slab model of the orthorhombic Pca21 Hf0.5Zr0.5O2 (100) surface (free-standing, 6 cation layers), polar axis c, Hf and Zr in alternate planes, 1×2 cell, bare, doped with 2 Lu for Hf and 1 O vacancy per 51 Å² cell, dopants in the second cation layer at the face with the lower vacuum level before doping / r2SCAN+rVV10 (remark: not checked against measurements; the doped film is only metastable; the k-mesh can miss a band edge; 4f levels left out) / ionisation energy (face with the higher vacuum level before doping): 7.59 eV / ionisation energy (face with the lower vacuum level before doping): 7.92 eV / electron affinity (face with the higher vacuum level before doping): 4.08 eV / electron affinity (face with the lower vacuum level before doping): 4.41 eV / calculated band gap (counting any surface states): 3.51 eV
adsorbate-free Ru(0001), band of the rock of CH3 bonded to Si (the lower in wavenumber of 2 such; 3 modes per cell) at the reacting site after the step SiMe3* → SiMe2* + Me* (earlier: SiMe3(NMe2) dissociates at its bond to NMe2), 1.0 nm² cell / rev-vdW-DF2 (remark: such values missed their lab check in r2SCAN+rVV10; the product may have lower forms) / harmonic wavenumber (intensity-weighted mean): 687 cm-1
ZB GaAs, Te–vacancy defect pair (Te_As–V_Ga), charge 0, spin 1, about C3v symmetry, nucleus: Ga with 4 As at 2.45 to 2.46 Å, 4.85 Å from the atom with the most spin, mean of 3 alike / HSE06 (remark: the ground state is unsure; probably depends on the cell's size; the isotropic part lacks core polarization) / principal ⁶⁹Ga hyperfine value (smallest in size): -6.62 MHz / principal ⁶⁹Ga hyperfine value (middle in size): -6.92 MHz / principal ⁶⁹Ga hyperfine value (largest in size): -7.20 MHz
Si52N56H16 supercell representing Si-rich amorphous SiN:H with 13 at% H, reaction Si-Si + H2 → Si-H + H-Si of one molecule with one Si-Si bond, at one 2.37 Å bond picked for a low product, with the attacked Si bonded to 3 N and 1 Si, and the leaving Si to 3 N and 1 Si at angles of 98°, 98° and 117° to the bond / r2SCAN on r2SCAN+rVV10 geometries (remark: barely checked against measurements; the glass is a bond-switching model; probably about 0.2 eV too low, to judge by coupled cluster on molecules; the highest of 2 saddles) / transition-state energy (relative to the free gas and the empty glass): 3.20 eV / activation barrier (from the molecule's lowest state beside the bond): 3.15 eV
amorphous phase of In-Ga-Zn-O with 1:3:6 cation stoichiometry, O atom (bonded to 1 Ga and 2 Zn; 3.65 Å from the defect) at an O vacancy holding one H (charge -1; as H on metal; the missing O was bonded to 1 Ga and 3 Zn; nearest metals Zn at 1.5 Å, Ga at 1.7 Å, Zn at 2.0 Å, Zn at 2.3 Å and Ga at 3.5 Å) / HSE06 on r2SCAN geometries (remark: such values missed their lab check; a learned potential made the glass; metals trap two of the electrons, and in HSE06 such forms are almost never as stable as charge +1) / quadrupole coupling C_Q of ¹⁷O: 4.40 MHz
NbN (P-6m2), tin impurity atoms dissolved, rich limits set by the pure elements or spontaneous vacancies, ignoring other compounds / r²SCAN (remark: not checked against measurements) / equilibrium activation energy of diffusion as an interstitial, from its most stable site (Nb-rich): 12.07 eV / equilibrium activation energy of diffusion as an interstitial, from its most stable site (N-rich): 14.72 eV
layered hexagonal (held flat) Al0.75Sc0.25N with Si on 6.25% of the cation sites and compensating vacancies on 2.08% of the cation sites, clamped to the wurtzite phase's (0001) plane at +2% biaxial strain, one quasi-random Al32Sc12Si3N48 cell / HSE06 on r2SCAN+rVV10 geometries (remark: not checked against measurements) / highest filled level relative to the wurtzite film's (aligned at the anions): 0.65 eV / lowest empty level relative to the wurtzite film's (aligned at the anions): -0.24 eV
MgZnO2 (Pmc21) with H on 3.12% of the O sites (1.3×10²¹ cm⁻³), ordered alloy, periodic array of neutral dopants, site beside 2 Mg and 2 Zn, at the undoped r2SCAN lattice, site symmetry m, no spin-orbit coupling / r²SCAN (remark: the same calculation in HSE06 missed its lab check; another form is close in energy, and other methods may prefer it) / optical effective mass of the electrons: 0.637 m_e / unscreened plasma energy: 1.69 eV
alpha-Al2O3 (R-3c), Ir on Al's site, charge -3, spin 1/2, about C1 symmetry, nucleus: Ir with 3 O at 1.98 to 2.25 Å, part of the defect and with the most spin / HSE06 (remark: this charge is never the stable one) / net spin on the atom (in its Voronoi cell): 0.694 electrons / net s spin on the atom (in its PAW sphere): 0.234 electrons / net p spin on the atom (in its PAW sphere): 0.008 electrons / net d spin on the atom (in its PAW sphere): 0.607 electrons / net f spin on the atom (in its PAW sphere): 0.001 electrons
wurtzite AlN:Mg,Zr (25 cation% Mg, 25 cation% Zr, substituted only in every second basal plane), stress-free, Al24Mg12Zr12N48 cell / GGA-PBEsol (remark: the same calculation in r2SCAN+rVV10 missed its lab check) / electromechanical coupling kt²: 18.7 %
Co (Fm-3m), F-O complex (off-center substitutional F at the Co site, interstitial O), 108-site supercell, 2.43 Å apart, sharing no host neighbours, F beside 4 Co, O beside 5 Co / RPBE on rescaled r2SCAN geometries (remark: not checked against measurements; may include binding to the vacancy beside F; the interaction reaches far, so further shells and periodic images may matter) / binding energy (positive if they attract): 1.038 eV
rhombohedral YOF (R-3m), Au interstitial / HSE06 (remark: a lower state may be missing; spin-orbit coupling matters here, and is left out; less sure for a partly filled d or f shell; a charge may not be stable; the carriers may be the host's own; the host's gap may be too narrow; this method missed its lab check) / transition level above valence band (+4/+3): 0.29 eV / transition level below conduction band (+4/+3): 6.35 eV
amorphous In-Ga-O with In:Ga = 1:1, Ga atom (with a share of the trapped electrons; neighbours O at 1.90, 1.90 and 2.00 Å; nearest metal Ga at 2.55 Å; 1.46 Å from the defect) at an O vacancy (charge 0; the missing O was bonded to 1 In and 2 Ga; nearest metals Ga at 1.5 Å, Ga at 1.7 Å, In at 2.3 Å, In at 3.5 Å and In at 3.6 Å) / HSE06 ΔSCF on r2SCAN geometries (remark: not checked against measurements; a learned potential made the glass) / core-level Ga 2p binding-energy shift (relative to its element's mean in the defect-free film): -0.64 eV
amorphous In-Ga-Zn oxide (In:Ga:Zn = 5:1:6), Ga atom (bonded to 4 O; 2.41 Å from the defect) at an O vacancy (charge +2; the missing O was bonded to 1 In, 1 Ga and 2 Zn; nearest metals Zn at 1.9 Å, Zn at 2.2 Å, Ga at 2.4 Å, In at 2.6 Å and Zn at 3.1 Å) / HSE06 on r2SCAN geometries (remark: such values missed their lab check; a learned potential made the glass) / quadrupole coupling C_Q of ⁷¹Ga: 12.2 MHz
hexagonal GaN, Cd–Fe defect pair (Cd_Ga–Fe_Ga), charge 0, spin 2, about C1 symmetry, nucleus: Ga with 4 N at 1.93 to 1.99 Å, 3.17 Å from the atom with the most spin / HSE06 (remark: the isotropic part lacks core polarization) / principal ⁶⁹Ga hyperfine value (smallest in size): 11.9 MHz / principal ⁶⁹Ga hyperfine value (middle in size): 12.2 MHz / principal ⁶⁹Ga hyperfine value (largest in size): 13.2 MHz
CoCp(CO)2 adsorbed on Co/Si-terminated CoSi(100) precovered with 6.4 Cl per nm², 1.56 nm² cell / rev-vdW-DF2 (remark: the surface itself rearranges; the layer rearranges into a higher form than its reference, and a lower one may exist) / net Bader charge on the adsorbate: 0.06 e / work function change on adsorption: -0.93 eV / highest harmonic wavenumber of the adsorbate: 3161 cm-1
InGaZnO4 in the R3m structure with 6.25% Br occupancy of the O positions (dopant density 3.1×10²¹ cm⁻³), crystal with Ga and Zn in separate layers, periodic array of neutral dopants, site beside 1 Ga and 3 Zn, at the undoped r2SCAN lattice, site symmetry 3m, no spin-orbit coupling / r²SCAN (remark: the same calculation in HSE06 missed its lab check; the structure may be peculiar to so small a cell; the mass is rough, as the band is strongly mixed) / optical effective mass of the electrons: 0.698 m_e / unscreened plasma energy: 2.46 eV
reaction Mo(CH2CHCH2)Cp(CO)2* → Mo(CH2CHCH)Cp(CO)2* + H* on Mo(110) precovered with 4.6 O per nm², 1.75 nm² cell / harmonic transition-state theory on rev-vdW-DF2 (remark: this method missed its lab check on clean surfaces' barriers; may be too fast, as any rise to the separated fragments isn't counted) / log10 of the forward rate constant in s⁻¹ (200 °C): 9.4 / log10 of the forward rate constant in s⁻¹ (300 °C): 10.1 / log10 of the forward rate constant in s⁻¹ (400 °C): 10.6
the gas-phase ligand exchange TaHBr4 + BH3 → TaH2Br3 + BH2Br / ωB97M-V//ωB97X-D3(BJ) (remark: not checked against measurements) / reaction enthalpy at 298 K: 49.4 kJ/mol / Gibbs energy of reaction at 100 °C and 1 bar: 41.5 kJ/mol / Gibbs energy of reaction at 200 °C and 1 bar: 39.1 kJ/mol / Gibbs energy of reaction at 300 °C and 1 bar: 36.7 kJ/mol / Gibbs energy of reaction at 400 °C and 1 bar: 34.2 kJ/mol
the gas-phase oxidative addition MoCl4 + GeH4 → MoH(GeH3)Cl4 / transition-state theory with Eckart tunneling on PBE0-D3(BJ)//ωB97X-D3(BJ) (remark: the same calculation in ωB97M-V missed its lab check on rates; part of the path wasn't followed, so the barrier may be higher; needs a change of spin, so may be far slower; may be far slower at low pressure; a path in another spin may be far faster) / log10 of the rate constant in cm³ molecule⁻¹ s⁻¹ (100 °C, singlet path, high-pressure limit): -31.3 / log10 of the rate constant in cm³ molecule⁻¹ s⁻¹ (200 °C, singlet path, high-pressure limit): -27.5 / log10 of the rate constant in cm³ molecule⁻¹ s⁻¹ (300 °C, singlet path, high-pressure limit): -25.0 / log10 of the rate constant in cm³ molecule⁻¹ s⁻¹ (400 °C, singlet path, high-pressure limit): -23.2
Mo/Si-terminated tetragonal MoSi2(110) with adsorbed cyclo[CH(SiH)CHCHCHCH] / RPBE//rev-vdW-DF2 (remark: the same calculation in rev-vdW-DF2 missed its lab check) / formation energy (against SiH4(g), CH4(g) and H2(g)): 6.24 eV
the transition state in the aqueous cleavage of the Si-O bond of SiH2(GeH3)-OH (a cluster model of SiGe) by H3PO4, 3 further explicit waters, etchant at 1 mol/L, direct path with no adduct; at this point: Si-O forms, Si-O breaks and 3 H transfers / ωB97M-V/SMD//B3LYP-D4 / Si-O Wiberg bond order (bond to the leaving group): 0.66 / intrinsic atomic orbital charge on the central Si: 0.87 e / intrinsic atomic orbital charge on the leaving O: -0.87 e / Si-O Wiberg bond order (forming bond): 0.08
zircon-type HfSiO4, substitutional Co on the Hf site, charge -1, spin 2, about C2v symmetry, nucleus: Co with 6 O at 2.03 to 2.12 Å, part of the defect and with the most spin / HSE06 (remark: transition-metal guests' couplings missed their lab check; the orbital term is left out, and may be large) / isotropic ⁵⁹Co hyperfine coupling a: -171 MHz / axial ⁵⁹Co hyperfine coupling b (A∥ = a + 2b): 47.5 MHz
bare monoclinic-phase HfO2 (001) substrate, surface Hf atom (bonded to 4 O, and to 2 O of the adsorbate; 0.8 Å below the adsorbate-free surface's top heavy atom) beside reacted H2O2 (split into HO2 (on Hf) and H (on O)), coverage 0.95 per nm² / PBEsol ΔSCF on r2SCAN+rVV10 geometries (remark: its lab check passed, but had no case like this; the surface is metastable, as it has a lower form; other products may be lower; less sure for a transition metal in a compound) / core-level Hf 4f7/2 binding-energy shift (relative to the substrate's own line): -0.11 eV
IrSi (Pnma), one S atom captured by the Si monovacancy, S next to 6 Ir and 2 Si / r²SCAN / vibrational energy ħω of S in the fixed host (lowest of three modes): 31 meV / vibrational energy ħω of S in the fixed host (middle of three modes): 38 meV / vibrational energy ħω of S in the fixed host (highest of three modes): 40 meV
amorphous phase of In-Ga-Zn-O with 2:1:3 cation stoichiometry, O atom (bonded to 2 In and 1 Zn; 1.84 Å from the defect) at interstitial H (charge +1; as a hydroxyl; nearest metals Zn at 2.3 Å, Ga at 2.5 Å, Ga at 2.6 Å, In at 2.6 Å and In at 2.9 Å) / r²SCAN (remark: such values missed their lab check; a learned potential made the glass; the sign means little, as η is near 1) / quadrupole coupling C_Q of ¹⁷O: -4.04 MHz / field-gradient asymmetry η: 0.99
rutile TiO2 (P42/mnm), Ni on Ti's site, charge +1, spin 1/2, about C1 symmetry, nucleus: Ti with 6 O at 1.82 to 2.24 Å, 2.24 Å from the atom with the most spin / DD-PBE0 on HSE06 geometries (remark: not checked against measurements; this charge is never the stable one; the ground state is unsure) / quadrupole coupling eQVzz/h of ⁴⁷Ti: 21.4 MHz
the reaction Si2H6* → SiH3SiH2* + H* on Si-terminated NbSi2(10-12) precovered with 13.7 Si per nm², 1.53 nm² cell / RPBE//rev-vdW-DF2 (remark: not checked against measurements; the layer has a lower arrangement that the search missed) / reaction energy (each species adsorbed separately): -0.94 eV
AbbA/CaB-stacked HfSSe over GaSe (Se, Hf and S planes from the bottom up), sites lettered from the bottom, anions in capitals, strained to a common lattice / optB86b-vdW (remark: not checked against measurements) / valence band maximum relative to the vacuum above: -5.828 eV / conduction band minimum relative to the vacuum above: -5.101 eV
one Nb atom on free-standing monolayer 1H-WSe2 with a vacancy of one W and three of its Se neighbours (cut from the upper face) / RPBE on r2SCAN+rVV10 geometries (remark: the same calculation in r2SCAN+rVV10 missed its lab check) / binding energy (at its deepest site, against the free atom, positive if bound): 7.94 eV / energy relative to an adatom on the pristine sheet (at its deepest site): -6.71 eV
(2×1) Ge(100) with I on every dimer atom, one each, etch step (*Ge)2(*GeI)GeI + Br(g) → (*Ge)2GeIBr + *GeI• (Br• breaking the Ge-Ge dimer bond), 1.28 nm² cell / HSE06-D3(BJ)//r2SCAN+rVV10 (remark: this method missed its lab check on barriers; a ligand bridges two atoms, which the equation doesn't show; its electronic state is in doubt; semilocal DFT tends to lower or remove radicals' barriers; the etchant has already bound at the start; the saddle may be that of another motion) / overall barrier (largest rise from any state to a later one): 0.22 eV
rhombohedral LaAlO3, Ag interstitial, in the lowest form on its migration path / GGA-PBEsol (remark: rough, as the host's stress is far from linear; the supercell may bias an open shell's anisotropy; depends on the cell's size; not checked against measurements) / lowest principal value of the elastic dipole (positive if it expands the crystal) (charge +2, Fermi level at the valence band top): 21.4 eV / middle principal value of the elastic dipole (positive if it expands the crystal) (charge +2, Fermi level at the valence band top): 26.0 eV / highest principal value of the elastic dipole (positive if it expands the crystal) (charge +2, Fermi level at the valence band top): 39.2 eV